Simulation summary

[r2SCAN+rVV10 with HSE06 band edges] tetragonal MgCdZn2Te4 (space group #121): p-type Fermi-level pinning energy relative to the valence band maximum = -0.17 eV, n-type pinning energy below the conduction band minimum = 0.23 eV
[r2SCAN with HSE06 band edges] schafarzikite-type zinc antimonite: p-type Fermi-level pinning energy relative to the valence band maximum = 1.42 eV, n-type pinning energy below the conduction band minimum = 0.37 eV
[r2SCAN with HSE06 band edges] alpha-quartz-type gallium arsenate (remark: only lower bounds): p-type Fermi-level pinning energy relative to the valence band maximum = 1.76 eV
[r2SCAN with HSE06 band edges] BaAuSF (space group Cmme): p-type Fermi-level pinning energy relative to the valence band maximum = -1.02 eV, n-type pinning energy below the conduction band minimum = 1.10 eV
[r2SCAN+rVV10 with HSE06 band edges] tetragonal Cu2MgSiTe4 (space group #121): p-type Fermi-level pinning energy relative to the valence band maximum = -0.07 eV, n-type pinning energy below the conduction band minimum = 0.97 eV
[r2SCAN with HSE06 band edges] Cd4ZnS5 (space group R3m): p-type Fermi-level pinning energy relative to the valence band maximum = -0.01 eV, n-type pinning energy below the conduction band minimum = -0.58 eV
[r2SCAN with HSE06 band edges] cubic BiRhS (space group #198): p-type Fermi-level pinning energy relative to the valence band maximum = -0.64 eV, n-type pinning energy below the conduction band minimum = -0.49 eV
[r2SCAN+rVV10 with HSE06 band edges] HgCd3Te4 (space group I-42m): p-type Fermi-level pinning energy relative to the valence band maximum = -0.22 eV, n-type pinning energy below the conduction band minimum = -0.13 eV
[r2SCAN+rVV10 with HSE06 band edges] monoclinic Na3NdSc2Te6 (space group #12): p-type Fermi-level pinning energy relative to the valence band maximum = -0.10 eV, n-type pinning energy below the conduction band minimum = -0.30 eV
[r2SCAN with HSE06 band edges] tetragonal CuAlGeS4 (space group #82): p-type Fermi-level pinning energy relative to the valence band maximum = 0.68 eV, n-type pinning energy below the conduction band minimum = 1.17 eV
[r2SCAN with HSE06 band edges] monoclinic NdEr3S6 (space group #11): p-type Fermi-level pinning energy relative to the valence band maximum = -0.11 eV, n-type pinning energy below the conduction band minimum = -0.83 eV
[r2SCAN with HSE06 band edges] gallium arsenide: p-type Fermi-level pinning energy relative to the valence band maximum = -0.92 eV, n-type pinning energy below the conduction band minimum = -0.34 eV
[r2SCAN with HSE06 band edges] Er3CuSnS7 (space group P63): p-type Fermi-level pinning energy relative to the valence band maximum = 0.43 eV, n-type pinning energy below the conduction band minimum = 0.83 eV
[r2SCAN with HSE06 band edges] La6WO12 (space group R-3): p-type Fermi-level pinning energy relative to the valence band maximum = 1.17 eV, n-type pinning energy below the conduction band minimum = 1.04 eV
[r2SCAN with HSE06 band edges] CuZn2GaS4 (space group I-42m): p-type Fermi-level pinning energy relative to the valence band maximum = 0.39 eV, n-type pinning energy below the conduction band minimum = 0.85 eV
[r2SCAN with HSE06 band edges] cubic La3Cu3Sb4 (space group #220) (remark: only lower bounds): p-type Fermi-level pinning energy relative to the valence band maximum = -0.59 eV, n-type pinning energy below the conduction band minimum = 0.06 eV